Calculated properties

With r2SCAN, we obtain for a Ga atom (bonded to 4 O at 1.76 to 1.93 Å) in amorphous InGaZnO4 of low density (5.53 g/cm³) (defect-free, quenched sample 7) (remark: such values missed their lab check; a learned potential made the glass) a ⁷¹Ga quadrupolar coupling constant C_Q of -27.1 MHz and an electric field gradient asymmetry parameter of 0.34.